Q: What does DFT (r2SCAN) give for hexagonal Ca3SrTa2O9 (P6_3/m)?
A: The effective mass of electrons is 1.95 m0.

Q: What does r2SCAN+D3(BJ) give for tetragonal CaTiV2O8 (I-4m2)?
A: The effective mass of electrons is 1.12 m0.